Calculated properties

compound & symmetry & functional & remark & result \\
\hline
cubic PtP2(100)/cubic Si(100) & - & r²SCAN+rVV10 with HSE06 band edges & - & valence offset (film less substrate) -0.330 eV; conduction offset (film less substrate) 0.311 eV \\
bilayer with YOI on top of InSe & - & r²SCAN+rVV10 & - & binding energy 10.7 meV/Å²; spacing 3.71 Å; interface dipole -0.0760 eV \\
Er3Si5 on InGaAs2(110) & - & r2SCAN meta-GGA & - & interface energy 0.154 J/m² \\
WSi2/GaP(100) Schottky junction & - & r²SCAN with HSE06 band edges & this method failed a lab check: a barrier's change between two contacts on one III–V crystal; this method failed a lab check: a barrier's change between two nitrides or other such compounds on Si or Ge & electron barrier 1.24 eV; hole barrier 0.997 eV \\
Ga0.25Al0.75P/Al0.9375In0.0625P heterojunction on a (001) Ga0.25Al0.75P substrate & - & HSE06 + SOC & - & electron barrier from the first layer into the second -0.128 eV; hole barrier from the first layer into the second 0.0712 eV; calculated first layer's gap 2.24 eV; calculated second layer's gap 2.19 eV \\
orthorhombic Ni2Ge(101)/tetragonal AgInSe2(110) junction & - & r²SCAN+rVV10 & this method failed a lab check: work of separation & work of separation 1.38 J/m² \\
cubic Li3Sb(110)/cubic Ge(110) & - & r²SCAN+rVV10 with HSE06 band edges & - & valence offset (film less substrate) -0.538 eV; conduction offset (film less substrate) -0.180 eV \\
R-3c Zr3O(0001) on P213 RhSi(111) & - & r²SCAN+rVV10 & - & work of separation 4.87 J/m²; shortest distance across 2.68 Å; contact potential -0.193 eV \\
orthorhombic Nb2C(100)/cubic LaNi2(111) junction & - & r²SCAN+rVV10 & - & work of separation 3.14 J/m²; shortest distance across 2.02 Å; contact potential 0.499 eV \\
tetragonal Cr5B3(112)/orthorhombic Sr3As4(010) Schottky contact & - & r²SCAN+rVV10 with HSE06 band edges & this method failed a lab check: a barrier's change between two metals on one substrate & electron barrier 0.779 eV; hole barrier 0.351 eV \\
monoclinic cesium fluorosulfinate & P21/m & r²SCAN+rVV10 & - & net magnetic moment 0.00 μB per atom \\
Pd3Ni gate electrode on a-ZrO2 & - & r2SCAN meta-GGA & a learned potential made the glass; this method failed a lab check: effective work function on HfO₂ & effective work function 4.84 eV \\
hexagonal InN(11-20)/orthorhombic RuP2(101) & - & r²SCAN+rVV10 with HSE06 band edges & - & valence offset (film less substrate) -1.15 eV; conduction offset (film less substrate) -1.51 eV \\
Fd-3m Ge(110) on R-3m LiRhO2(10-14) & - & r²SCAN+rVV10 with HSE06 band edges & - & valence offset (film less substrate) 1.15 eV; conduction offset (film less substrate) -1.56 eV \\
tetragonal MgF2(100)/rock-salt MgO(100) & - & r²SCAN+rVV10 with HSE06 band edges & - & valence offset (film less substrate) -4.87 eV; conduction offset (film less substrate) -1.93 eV \\
α-V3S(110)/cubic CdTe(110) Schottky contact & - & r²SCAN+rVV10 with HSE06 band edges & this method failed a lab check: a barrier's change between two metals on one substrate & electron barrier 0.147 eV; hole barrier 1.14 eV \\
bilayer with BN on top of SnS & - & r²SCAN+rVV10 & - & binding energy 15.2 meV/Å²; spacing 3.52 Å; interface dipole -0.261 eV \\
body-centered tetragonal In(101)/hexagonal Be(10-10) junction, lattice match 4 & - & r²SCAN+rVV10 & - & work of separation 1.56 J/m²; shortest distance across 2.57 Å; contact potential -0.551 eV \\
tetragonal CuGaTe2(110)/cubic CdSe(110) & - & r²SCAN+rVV10 with HSE06 band edges & - & valence offset (film less substrate) 1.07 eV; conduction offset (film less substrate) 0.884 eV \\
tetragonal CuMnAs(110)/trigonal MgCl2(0001) junction, lattice match 2 & - & r²SCAN+rVV10 & - & shortest distance across 2.74 Å; interface dipole 0.752 eV \\
brenkite (Ca2CO3F2) & - & HSE06 hybrid DFT & - & calculated least direct gap 7.47 eV \\
P63/m Nb3Te4(10-10) on R-3c PrAlO3(10-14) & - & r²SCAN+rVV10 & this method failed a lab check: work of separation & work of separation 1.01 J/m² \\
tetragonal SnTa8 & I4/mmm & r2SCAN meta-GGA & - & formation energy -0.01 eV per atom \\
Mo3Si/GaAs(100) Schottky junction & - & r2SCAN meta-GGA & - & interface energy 1.29 J/m² \\